With DFT (PBEsol), we obtain for ZrPd₂Cu [I4/mmm, tetragonal] (remark: without LO-TO splitting) a highest-frequency Γ mode without LO–TO splitting of 202 cm⁻¹.